Calculated properties

1. a free-standing (001) film of 6 cation layers cut from tetragonal (P42/nmc) Hf0.5Zr0.5O2, indexed on a 3.6 × 3.6 × 5.2 Å cell, Hf and Zr in alternate planes, at -1.5% biaxial strain, bare: r²SCAN+rVV10 (remark: not checked against measurements) ⟨d_bond⟩ in cation layer 1 from the surface (both faces averaged) 2.038 Å, ⟨d_bond⟩ in cation layer 2 from the surface (both faces averaged) 2.098 Å, ⟨d_bond⟩ in cation layer 3 from the surface (both faces averaged) 2.117 Å
2. unsupported 8-cation-layer ZrO₂ (1̄01) slab cleaved from the monoclinic P21/c phase, biaxially strained by +3%, no adsorbates: r²SCAN+rVV10 (remark: not checked against measurements) ⟨d_bond⟩ in cation layer 1 from the surface (both faces averaged) 2.054 Å, ⟨d_bond⟩ in cation layer 2 from the surface (both faces averaged) 2.155 Å, ⟨d_bond⟩ in cation layer 3 from the surface (both faces averaged) 2.187 Å, ⟨d_bond⟩ in cation layer 4 from the surface (both faces averaged) 2.159 Å
3. slab model of the orthorhombic Pca21 HfO₂ (101) surface (free-standing, 7 cation layers), bulk P ∥ c, clean slab: r²SCAN+rVV10 (remark: not checked against measurements; it may have no barrier to the lower form; only metastable) mean bond length in cation plane 1 from the P+ surface 2.061 Å, mean bond length in cation plane 2 from the P+ surface 2.119 Å, mean bond length in cation plane 3 from the P+ surface 2.124 Å, mean bond length in cation plane 4 from the P+ surface 2.118 Å, mean bond length in cation plane 5 from the P+ surface 2.127 Å, mean bond length in cation plane 6 from the P+ surface 2.101 Å